Computed values

monoclinic SnCaAu₂S₃Te in Cm, No. 8
functional: BEEF-vdW
average volume per atom: 29 Å3/atom

CuZn3Te4 in P-43m
functional: SCAN+rVV10
calculated band gap: 0.0 eV

orthorhombic ordered PbS₀.₂₅Se₀.₅Te₀.₂₅ in Cmmm, No. 65
functional: PBEsol
average volume per atom: 29 Å3/atom

NiWP2 in P63/mmc
functional: HSE06
average volume per atom: 13 Å3/atom

monoclinic ordered CuGaS₀.₅Te₁.₅ in C2, No. 5, (001) biaxial strain, ε_∥ = +2%, ε_⊥ = 0
functional: PET-MAD-S 1.6 (machine-learned potential)
lowest zone-center optical phonon frequency (negative if imaginary): 63.52 cm⁻¹

hexagonal CuSrGe in P6₃/mmc, No. 194
functional: r2SCAN
average volume per atom: 23 Å3/atom

Cd2Sn2PAs3 in C2
functional: LDA
average volume per atom: 26 Å3/atom

FrScTe2 in P63/mmc
functional: r2SCAN
average volume per atom: 37 Å3/atom

rhombohedral Al₂In₅P₄As₃ in R3m, No. 160, ε_biax = +2.4% in the (0001) plane
functional: r2SCAN
remark: without LO-TO splitting
maximum zone-center phonon frequency (no LO-TO splitting): 431 cm⁻¹

hexagonal ScRbTe₂ in P6₃/mmc, No. 194
functional: LDA
calculated band gap: 0.6 eV

rhombohedral In₂YCsBr₆ in R3, No. 146
functional: HISS
average volume per atom: 42 Å3/atom

WHfSi2 in P21/m
functional: r2SCAN
EPC constant λ: 0.348
electron mean free path at 300 K: 7.785 nm

rhombohedral SnTiZn₂O₆ in R3, No. 146
functional: N12
average volume per atom: 11 Å3/atom

cubic ZnCo₂Fe in Fm-3m, No. 225
functional: vdW-DF-cx
net magnetic moment μ: 1.2 Bohr magnetons per atom

TiSe2 in Fd-3m, on the lattice of TiS2
functional: r2SCAN
mean density of states in a window of roughly ±0.4 eV centred on E_F: 0.238 states/eV per atom

tetragonal AlGaScN₃ in I4mm, No. 107
functional: r2SCAN
calculated lowest direct band-gap energy E_dir: 1.247 eV

rhombohedral YBaB₂O₆ in R-3, No. 148, at the lattice parameters of BaScB₂O₆
functional: SevenNet-0 (machine-learned potential)
remark: without LO-TO splitting
maximum zone-center phonon frequency (no LO-TO splitting): 1126 cm⁻¹

AlB3As4 in R3m, at 8 GPa
functional: TPSS
mean density of states in a window of roughly ±0.2 eV centred on E_F: 0.075 states/eV per atom

Ba2ZrPbO6 in Fm-3m
functional: SevenNet-l3i5 (machine-learned potential)
average volume per atom: 16 Å3/atom

monoclinic Al₆InSb₃As₄ in C2/m, No. 12, at a pressure of 4 GPa
functional: r2SCAN
remark: without LO-TO splitting
maximum zone-center phonon frequency (no LO-TO splitting): 291 cm⁻¹

tetragonal SnAuCu in I4mm, No. 107
functional: SevenNet-0 (machine-learned potential)
VRH shear modulus G: 8.99 GPa
Young's modulus E in the Hill approximation: 26.17 GPa
single-crystal elastic constant C11: 94.89 GPa
single-crystal elastic constant C12: 84.28 GPa
single-crystal elastic constant C13: 98.11 GPa
single-crystal elastic constant C33: 179.5 GPa

cubic NiMn₃ in Pm-3m, No. 221
functional: LAK
remark: doubtful: a missing or small moment may come from starting with too little spin, or none
mean density of states in a window of roughly ±0.2 eV centred on E_F: 1.143 states/eV per atom

AuSn in Fm-3m
functional: r2SCAN
remark: doubtful
mean density of states in a window of roughly ±0.4 eV centred on E_F: 0.498 states/eV per atom

tetragonal ordered GaSb₀.₂As₀.₈ in I-4, No. 82
functional: GFN1-xTB (tight binding)
bulk modulus B: 56 GPa

orthorhombic Al₂InAs₂Sb in Imm2, No. 44
functional: HSE06
maximum phonon frequency at Γ (simulation cell): 359.4 cm⁻¹

tetragonal RhRuZrSc in P4mm, No. 99
functional: rev-vdW-DF2
remark: doubtful
mean density of states in a window of roughly ±0.2 eV centred on E_F: 0.376 states/eV per atom
mean Fermi velocity ⟨v_F⟩: 3.166 10⁵ m/s

Rb2MgGeTe4 in I-42m, +1.6% biaxial strain in the (100) plane, other dimensions held
functional: B3LYP
calculated band gap: 2.0 eV

trigonal PtTi₂S₂Se₄ in P3m1, No. 156, at the lattice parameters of Sn₂PtS₂Se₄
functional: LDA
mean density of states in a window of roughly ±0.2 eV centred on E_F: 0.491 states/eV per atom

Ba2InO3F in P4/nmm, +2% biaxial strain in the (001) plane
functional: LDA
calculated lowest direct band-gap energy E_dir: 2.555 eV

MgLa2GeO6 in R-3, +1% uniaxial strain along [11-20]
functional: r2SCAN
axial stress under uniaxial loading (tensile positive): 2.336 GPa

tetragonal ordered Ba₀.₂₅Sr₀.₇₅TiO₃ in P4/mmm, No. 123
functional: r2SCAN
remark: without LO-TO splitting
maximum zone-center phonon frequency (no LO-TO splitting): 776 cm⁻¹

Co2ZnGe in Cmmm
functional: PBEsol+DMFT
largest persistent d-electron local moment in the paramagnet: 0.195 Bohr magnetons
instantaneous d-shell moment (maximum over sites): 1.346 Bohr magnetons
effective mass enhancement: 1.481